Computed values

According to r2SCAN, monoclinic Ti₂TaHfO₈ (C2/m, #12) has an average volume per atom of 11.4 Å³/atom. According to HSE06+D3, rhombohedral K₂TeI₆ (R3̄, #148) has an electron effective mass of 0.52 m_e.